ZrSnGe₄Si₂O₁₆ (space group Cm) by r2SCAN -> shortest center-to-vertex distance in the Zr coordination polyhedron 2.015 angstrom, maximum first-shell bond length around zirconium 2.110 angstrom
ordered Hf₁.₅Zr₁.₅N₂ (space group Cm) by PBEsol -> shortest center-to-vertex distance in the Zr coordination polyhedron 2.276 angstrom, maximum first-shell bond length around zirconium 2.297 angstrom
Hf4Zr2C3N3 (space group Cm) by PBE -> shortest center-to-vertex distance in the Zr coordination polyhedron 2.289 angstrom, maximum first-shell bond length around zirconium 2.374 angstrom
Ba₂ZrFeO₆ (space group Fm-3m), pressurized to 12 GPa by PBE -> shortest center-to-vertex distance in the Zr coordination polyhedron 2.070 angstrom, maximum first-shell bond length around zirconium 2.070 angstrom
BaZrFe₄P₄ (space group C2/m) by PBE -> shortest center-to-vertex distance in the Zr coordination polyhedron 2.992 angstrom, maximum first-shell bond length around zirconium 3.138 angstrom
ordered Zr₀.₂₅Ti₀.₇₅O₂ (space group Cm) by PBE -> shortest center-to-vertex distance in the Zr coordination polyhedron 2.016 angstrom, maximum first-shell bond length around zirconium 2.183 angstrom
HfZr2TiSe8 (space group P2/m) by r²SCAN+D3(BJ) -> shortest center-to-vertex distance in the Zr coordination polyhedron 2.661 angstrom, maximum first-shell bond length around zirconium 2.696 angstrom
Zr₂TiPdSi₄ (space group Pm) by r2SCAN -> shortest center-to-vertex distance in the Zr coordination polyhedron 2.670 angstrom, maximum first-shell bond length around zirconium 2.960 angstrom
ZrPtS₄ (space group P2/m) by PBE+D3(BJ) -> shortest center-to-vertex distance in the Zr coordination polyhedron 2.545 angstrom, maximum first-shell bond length around zirconium 2.555 angstrom
Hf5ZrN6 (space group P2/m) by r2SCAN -> shortest center-to-vertex distance in the Zr coordination polyhedron 2.306 angstrom, maximum first-shell bond length around zirconium 2.310 angstrom
ordered PbZr₀.₅Ti₀.₅O₃ (space group P4mm), under uniaxial strain of -0.5% in the [110] direction by PBE (remark: doubtful) -> shortest center-to-vertex distance in the Zr coordination polyhedron 1.953 angstrom
ordered Zr₀.₅Ti₀.₅H (space group Pm) by PBE -> shortest center-to-vertex distance in the Zr coordination polyhedron 2.010 angstrom, maximum first-shell bond length around zirconium 2.046 angstrom
Hf3ZrS6Se2 (space group Pm) by PBE+D3(BJ) -> shortest center-to-vertex distance in the Zr coordination polyhedron 2.543 angstrom, maximum first-shell bond length around zirconium 2.685 angstrom
Pb3Zr2TiO9 (space group Pm) by r2SCAN -> shortest center-to-vertex distance in the Zr coordination polyhedron 1.994 angstrom, maximum first-shell bond length around zirconium 2.262 angstrom
ZrI4 (space group C2/c) by PBE+D3(BJ) -> shortest center-to-vertex distance in the Zr coordination polyhedron 2.712 angstrom, maximum first-shell bond length around zirconium 3.030 angstrom
HfZr3N4 (space group C2/m) by r2SCAN -> shortest center-to-vertex distance in the Zr coordination polyhedron 2.285 angstrom, maximum first-shell bond length around zirconium 2.322 angstrom
ZrSi₂O₆ (space group C2) by PBEsol -> shortest center-to-vertex distance in the Zr coordination polyhedron 1.935 angstrom, maximum first-shell bond length around zirconium 1.951 angstrom
ZrCl₄ (space group P2/c) by r²SCAN+D3(BJ) -> shortest center-to-vertex distance in the Zr coordination polyhedron 2.322 angstrom, maximum first-shell bond length around zirconium 2.672 angstrom
ZrVSe₂Te₂ (space group Pm) by PBE+D3(BJ) -> shortest center-to-vertex distance in the Zr coordination polyhedron 2.628 angstrom, maximum first-shell bond length around zirconium 2.887 angstrom
Y₂ZrO₅ (space group C2/c) by PBEsol -> shortest center-to-vertex distance in the Zr coordination polyhedron 2.085 angstrom, maximum first-shell bond length around zirconium 2.153 angstrom
HfZrSe4 (space group C2/m) by PBE+D3(BJ) -> shortest center-to-vertex distance in the Zr coordination polyhedron 2.685 angstrom, maximum first-shell bond length around zirconium 2.686 angstrom
ordered Zr₀.₂₅Hf₀.₇₅Si (space group Pm) by PBE -> shortest center-to-vertex distance in the Zr coordination polyhedron 2.724 angstrom, maximum first-shell bond length around zirconium 2.911 angstrom